compound & system & functional & result \\
\hline
gaseous CH2SH & name: sulfanylmethyl radical & PBE0-D3(BJ)//ωB97X-D3(BJ) & adiabatic ionization energy 7.68 eV \\
isolated Mo atom on substrate-free 1H-WSe2 single layer with a through-thickness Se divacancy, one Se atom missing from each face at the same lateral site & adsorption geometry, 79-atom sheet under periodic boundary conditions & r2SCAN+rVV10 & highest filled level relative to the vacuum (on the atom's side) -4.80 eV; lowest empty level relative to the vacuum (on the atom's side) -3.97 eV \\